Computed values

crystal & symmetry & case & theory & remark & result \\
\hline
(100) MgMnCu2S4 surface & I-42m & 8.0 Å thick film & DFT (LDA) & - & ionisation energy 4.8 eV \\
Y2Zn2Pb & P4/mbm & - & r2SCAN+SOC & - & density of states within about 0.4 eV of the Fermi energy 0.475 states/eV per atom \\
Pt4Pd3 & Immm & - & v2-sregTM & - & density of states within about 0.2 eV of the Fermi energy 1.907 states/eV per atom \\
(100) Ag2CuSbSe4 surface & I-42m & 8.6 Å thick film & HISS & - & calculated band gap E_g 0.0 eV \\
(001) Ta2WGe6 surface & C222 & 6.7 Å thick film & DFT-r2SCAN & - & work function φ 4.3 eV \\
Y2Zr2N3 & C2/m & - & DFT-HSE06 & - & density of states within about 0.4 eV of the Fermi energy 0.292 states/eV per atom \\
Ti4Al & C2/c & thallium-on-aluminum substitution (Tl_Al), on 1 of 6 sublattice sites & DFT-r2SCAN & - & a 7.173 angstrom; lattice constant b 13.38 angstrom; length of lattice vector c 4.475 angstrom; mean dopant–neighbour distance over the 13 closest atoms 3.005 angstrom; volumetric strain based on volume per atom 1.327 % \\
(10-10) TaIrRh surface & P6_3/mmc & 11.4 Å thick film & vdW-DF2 & doubtful: it includes the strain energy of another functional's geometry & γ_surf 1.9 J m⁻² \\
MgRu2Ge2 & I4/mmm & - & DFT-PBEsol & - & average volume per atom 17 Å³ per atom \\
Mn3Fe6SiGe2 & Immm & - & DFT-r2SCAN & doubtful: it includes the strain energy of another functional's geometry & excess enthalpy over a mechanical mixture of Fm-3m MnFe2Si and Fm-3m MnFe2Ge 17.47 meV per atom \\
TiFe2Al & P4/mmm & neutral oxygen at an interstitial site (O_i), relative to the pure elements, supercell of 32 atoms & DFT-r2SCAN & doubtful: the cells may be in different spin or electronic states, so their differences needn't come from the stated change & defect formation enthalpy ΔH_f -2.6 eV \\
CsLiMgS2 & I-4m2 & - & DFT-PBEsol & without LO-TO splitting & ω_max(Γ) 397 cm-1 \\
NiS2 & - & platinum-on-nickel substitution (Pt_Ni) in a sheet, on 1 of 8 sublattice sites & DFT-PBEsol & - & ionisation energy 5.4 eV \\
(100) CuAuSn surface & I4/mmm & 6.1 Å thick film & DFT-r2SCAN & - & γ_surf 0.9 J m⁻² \\
ordered Mg0.25Hg0.75Se0.5Te0.5 & Cmm2 & neutral mercury self-interstitial (Hg_i), relative to the pure elements, supercell of 32 atoms & DFT (LDA) & doubtful & defect formation enthalpy ΔH_f 1.3 eV \\
OII-HfO2 & - & manganese-on-hafnium substitution (Mn_Hf), on 1 of 8 sublattice sites & DFT-PBEsol & - & total magnetization of the cell 3 μB \\